| crystal | symmetry | system | method | remark | isotropic component of the ¹⁷⁷Hf hyperfine tensor [MHz] | axial hyperfine constant b of hafnium-177 with A∥ = a + 2b [MHz] |
|---|---|---|---|---|---|---|
| monoclinic HfO2 | P21/c | La on Hf's site next to interstitial H, charge -1, spin 1/2, about C1 symmetry, nucleus: Hf with 7 O at 2.03 to 2.26 Å and 1 H at 2.37 Å, with the most spin | PBEsol on HSE06 geometries | hardly checked against measurements for such a metal; this charge is never the stable one; the orbital term is left out, and may be large; the isotropic part lacks core polarization | 1.21 | 6.57 |
| monoclinic hafnium zirconate (HfZrO₄) | Pc | oxygen–hafnium divacancy, polar orthorhombic phase, Hf and Zr in alternate (001) planes, charge -1, spin 1/2, on the O site with 2 Hf and 1 Zr at a mean 2.11 Å, about C1 symmetry, nucleus: Hf with 7 O at 2.06 to 2.25 Å, 3.82 Å from the atom with the most spin | DD-PBE0 on HSE06 geometries | this charge is never the stable one; the isotropic part lacks core polarization | -5.52 | 1.29 |
| hafnon (hafnium(IV) silicate) | - | missing oxygen atom paired with oxygen-site nitrogen, charge 0, spin 1/2, about Cs symmetry, nucleus: Hf with 1 N at 2.11 Å and 7 O at 2.12 to 2.33 Å, 3.54 Å from the atom with the most spin | r2SCAN on HSE06 geometries | this charge is never the stable one; the isotropic part lacks core polarization | 65.5 | 3.74 |